{"compound": "non-crystalline InGaZnO₄", "system": "O atom (bonded to 2 In, 1 Ga and 1 Zn; 2.74 Å from the defect) at an O vacancy holding one H (charge -1; as H on metal; the missing O was bonded to 2 Ga and 1 Zn; nearest metals Ga at 1.9 Å, Zn at 2.1 Å, Ga at 2.7 Å, Ga at 3.1 Å and Zn at 3.4 Å)", "method": "LAK on r²SCAN geometries", "remark": "such values missed their lab check; a learned potential made the glass; it may ionize in a larger cell; metals trap two of the electrons, and in HSE06 such forms are almost never as stable as charge +1", "¹⁷O quadrupolar coupling constant C_Q [MHz]": -2.31}
{"compound": "Pca2₁ HfO₂ with 3.12% Ca on cation sites, compensated by vacancies on 1.56% of O sites", "system": "(111) film with ε_xx = ε_yy = -1% in the film plane, one Hf₃₁CaO₆₃ SQS supercell, homogeneous reversal via space group Pbcm, O atoms traversing the cation planes", "method": "DFT-PBEsol", "remark": "not checked against measurements", "ferroelectric switching barrier [meV per formula unit]": 160.0, "total energy change on polarization reversal with the dopant configuration frozen [meV per formula unit]": 0.2, "P_s = ΔP/2 along the c axis [μC/cm²]": 65.4}
{"compound": "the aqueous cleavage of the Hf-O bond of Hf(OH)3-OZr(OH)3 (a cluster model of doped or mixed HfO2) by H2O2 (keeping its O-O bond)", "system": "3 further explicit waters, etchant at 1 mol/L, a path on which the metal first binds the new group", "method": "ωB97M-V/SMD//B3LYP-D4", "remark": "this method missed its lab check; includes the metal's uptake of water; the metal may hold too few waters; forms with a further bridge, which can be much lower, were left out", "Gibbs free energy of the reactant complex relative to the separated reactants at 25 °C [kJ/mol]": -40.4, "ΔG_TS1 relative to the sum of the isolated reactants (Hf–O bond making, T = 25 °C) [kJ/mol]": -32.2, "Gibbs free energy of the first intermediate (bond intact, new non-water ligand on the metal) relative to the separated reactants at 25 °C [kJ/mol]": -65.7, "Gibbs free energy of the second transition state (H transfer) relative to the separated reactants at 25 °C [kJ/mol]": -65.3, "G_rel of intermediate 2 after coordination of a new non-water ligand to the metal and before bond cleavage (25 °C, reference: separated reactants) [kJ/mol]": -73.4, "Gibbs energy ΔG at 25 °C of the third TS referenced to the separated reactants (Hf–O bond formation accompanied by 2 hydrogen transfers) [kJ/mol]": -53.6}
{"compound": "Ge(100)-(2×1), with one Cl on each dimer atom", "system": "etch step (*Ge)GeCl3 + Cl(g) → *Ge• + GeCl4(g) (Cl• breaking the last Ge-Ge back bond; once the site has reacted with 2 Cl2), 1.28 nm² cell", "method": "rev-vdW-DF2//r²SCAN+rVV10", "remark": "r2SCAN+rVV10 missed its lab check on barriers; includes the strain of a crowded layer; semilocal DFT tends to lower or remove radicals' barriers", "activation barrier relative to the adsorbed state [eV]": 0.21, "E_a,rev (from the adsorbed products) [eV]": 3.22, "largest cumulative energy rise from any state to a later one on the reaction and desorption pathway [eV]": 0.32}